Simulation summary

SrIrSi$_{2}$ (Cmcm, No. 63) was studied in r2SCAN meta-GGA, where its strontium 4d density of states at the Fermi energy per eV per strontium atom equals 0.34, its iridium 5d density of states at the Fermi energy per eV per iridium atom equals 0.42 and its silicon 3p density of states at the Fermi energy per eV per silicon atom equals 0.32.
Sr$_{2}$MnSbSe$_{5}$ (Cmc2$_{1}$, No. 36) was studied in HSE06 hybrid DFT, where its calculated energy band gap equals 0.00 eV.
HfPd$_{2}$Au$_{4}$ (C2/m, No. 12) was studied in r2SCAN meta-GGA, where its bare plasma frequency ω$_{pl}$ equals 4.44 eV, its r.m.s. Fermi speed equals 5.81 ×10⁵ m/s, its λ × ρ$_{0}$ equals 15.3 ×10⁻¹⁶ Ω m², its minimum plasma energy ħω_p equals 3.78 eV, its maximum plasma frequency equals 4.81 eV and its ρ$_{0λ}$ along the best axis equals 13.1 ×10⁻¹⁶ Ω m².
C$_{28}$H$_{38}$Cl$_{2}$Cu$_{2}$N$_{2}$P$_{2}$PtS$_{2}$ (P$\bar{1}$, No. 2) was studied in r²SCAN+rVV10, where its distance between the nearest platinum and carbon atoms equals 1.98 Å and its distance between the nearest copper and chlorine atoms equals 2.27 Å.
Within r2SCAN meta-GGA, AgPdO$_{3}$ (Cmmm, No. 65) is found to have a L* (CIELAB colour) of 71, a colour parameter a* of -5, a b* (CIELAB color) of -1 and a C*$_{ab}$ of 5.
KZr2F8 (C2/m) was studied in r2SCAN meta-GGA, where its V/N equals 12.6 Å³ per atom.
Ti(CO3)2 (P21/c) was studied in r2SCAN meta-GGA, where its average Bader charge of Ti equals 2.45 e, its average Bader charge of C equals 2.44 e and its average Bader charge of O equals -1.22 e.
Cr2CN (Pmm2) was studied in r2SCAN meta-GGA, where its E$_{form}$ equals -0.26 eV per atom.